Formula; Space group; System; Functional; Remark; Result
4H-SiC; P6₃mc, No. 186; As-vacancy pair (As_Si–V_C), 4H polytype, charge +2, spin 1/2, on the hexagonal site of C and the hexagonal site of Si, about C3v symmetry, nucleus: Si with 4 C at 1.88 to 1.91 Å, 6.16 Å from the atom with the most spin, mean of 3 alike; HSE; -; "net spin on the atom (in its Voronoi cell) 0.008 electrons; net s spin on the atom (in its PAW sphere) 0.001 electrons; net p spin on the atom (in its PAW sphere) 0.002 electrons; net d spin on the atom (in its PAW sphere) 0.002 electrons"
Si; -; B-Pt pair (B_Si–Pt_Si), charge 0, spin 1/2, about C3v symmetry, nucleus: Si with 4 Si at 2.35 to 2.40 Å, 3.64 Å from the atom with the most spin, mean of 3 alike; HSE; -; "net spin on the atom (in its Voronoi cell) 0.042 electrons; net s spin on the atom (in its PAW sphere) 0.004 electrons; net p spin on the atom (in its PAW sphere) 0.018 electrons; net d spin on the atom (in its PAW sphere) 0.001 electrons"
α-quartz SiO₂; -; Mg-H pair (Mg_Si–Hᵢ), charge 0, spin 1/2, about C1 symmetry, nucleus: Si with 4 O at 1.61 Å, 1.61 Å from the atom with the most spin; r2SCAN on HSE06 geometries; -; net spin on the atom (in its Voronoi cell) -0.002 electrons
monoclinic HfO2; P21/c; N on O's site next to a vacancy of O, charge 0, spin 1/2, on the O site with 4 Hf at a mean 2.20 Å and the O site with 3 Hf at a mean 2.08 Å, about C1 symmetry, nucleus: Hf with 5 O at 2.05 to 2.25 Å and 1 N at 2.08 Å, 3.44 Å from the atom with the most spin; DD-PBE0 on HSE06 geometries; -; net spin on the atom (in its Voronoi cell) 0.171 electrons
beta-Si₃N₄; -; Mn incorporated on the Si sublattice (Mn_Si), charge -1, spin 2, about Cs symmetry, nucleus: Mn with 4 N at 1.85 to 1.93 Å, part of the defect and with the most spin; HSE; -; "net spin on the atom (in its Voronoi cell) 3.656 electrons; net s spin on the atom (in its PAW sphere) 0.020 electrons; net p spin on the atom (in its PAW sphere) 0.062 electrons; net d spin on the atom (in its PAW sphere) 3.507 electrons"
zinc blende Si₀.₅Ge₀.₅; F-43m, No. 216; B-vacancy pair (B_Si–V_Si), an ordered alloy, charge 0, spin 1/2, about Cs symmetry, nucleus: Si with 4 Ge at 2.39 to 2.44 Å, 5.91 Å from the atom with the most spin, mean of 2 alike; DD-PBE0 on HSE06 geometries; -; net spin on the atom (in its Voronoi cell) 0.032 electrons
HfZrO4; Pc; vacancy of O next to a vacancy of Zr, polar orthorhombic phase, Hf and Zr in alternate (001) planes, charge -1, spin 1/2, on the O site with 1 Hf and 2 Zr at a mean 2.11 Å, about C1 symmetry, nucleus: Hf with 7 O at 2.04 to 2.26 Å, 2.09 Å from the atom with the most spin; r2SCAN on HSE06 geometries; this charge is never the stable one; net spin on the atom (in its Voronoi cell) -0.013 electrons
Ga1 P1; -; Ga interstitial (Gaᵢ), charge 0, spin 1/2, about Cs symmetry, nucleus: Ga with 3 P at 2.30 to 2.43 Å and 1 Ga at 2.67 Å, part of the defect and with the most spin; DD-PBE0 on HSE06 geometries; "this charge is never the stable one; the state is in doubt"; net spin on the atom (in its Voronoi cell) 0.330 electrons
As1 Ga1; -; arsenic–gallium divacancy (V_As–V_Ga), charge +1, spin 1/2, about Cs symmetry, nucleus: As with 3 Ga at 2.45 Å, with the most spin; PBEsol on HSE06 geometries; sensitive to the k-mesh; net spin on the atom (in its Voronoi cell) 0.297 electrons